r²SCAN run on 2H-AlP, (213̄0) slab, outermost layer AlP, subsurface AlP finished: outward displacement of the outermost Al atoms relative to the slab centre = -0.52 angstrom, outward displacement of the outermost P atoms relative to the slab centre = 0.15 angstrom
r2SCAN+rVV10 run on InAs0.622Sb0.378 (F-43m), random alloy finished: formation energy from the elements = -0.28 eV atom⁻¹
r²SCAN run on ZnGeAs₂ (P4̄m2), neutral V(As) defect, μ_As at the As-rich limit finished: energy of formation with atoms fixed at their unrelaxed positions = 2.56 eV
r2SCAN+U run on Fe(BF₄)F (C2/c), (001) slab, outermost layer half a layer of Fe, subsurface F finished: energy of the lowest unoccupied surface state below the CBM = 0.63 eV, mean tensile surface stress (τ_11 + τ_22)/2 = 0.3 N/m
HSE run on AcBi₃S₆ (P2₁/m), Zr(Ac) defect finished: transition level ε(0/+) measured from the VBM = 2.04 eV, donor ionization energy (0/+) = 0.00 eV
r2SCAN+rVV10 with HSE06 band edges run on As2SO6 (P21212), interstitial As (remark: further charges may be stable) finished: ZPL energy for electron capture by the +1 charge state = 2.97 eV, lattice relaxation energy for electron capture by the +1 charge state = 1.95 eV, mean energy of the phonons coupled to electron capture by a center of charge +1 = 35 meV, lower bound on the HR factor for electron capture at charge +1 = 55.4, classical NMP barrier (e⁻ capture, initial charge state +1) = 0.13 eV, luminescence band maximum for radiative capture of an electron by the defect with charge +1 = 1.02 eV
r2SCAN with HSE06 band edges run on MgHgSi₂P₄ (I4̄), Li(Mg) defect, under the most favorable growth conditions for the defect finished: formation energy for E_F in the middle of the band gap = 0.36 eV
r²SCAN run on Ba₅Si₂N₆ (P2₁2₁2₁), (021) slab, outermost layer 2 Ba, subsurface Ba, N, N and 2 Ba finished: surface energy γ = 0.70 J m-2
HSE run on Sr₃B₆O₁₁F₂ (P2₁), Fᵢ defect finished: transition level ε(0/+) measured from the VBM = 0.75 eV, donor ionization energy (0/+) = 6.50 eV, acceptor ionization energy (-/0) = 0.84 eV, transition level ε(-/0) measured down from the CBM = 6.40 eV
r²SCAN run on CuScS₂ (P3m1) finished: formation energy from the elements = -1.49 eV atom⁻¹
r²SCAN run on Dy₂Ni₂Al (Immm), (101) slab, outermost layer half a layer of Al, subsurface Dy finished: mean tensile surface stress (τ_11 + τ_22)/2 = 1.5 N/m
r2SCAN with HSE06 band edges run on BaGeTeO₆ (P6̄c2), Sb(Te) defect (remark: further charges may be stable) finished: emission FWHM at 300 K for electron capture in charge state 0 = 0.80 eV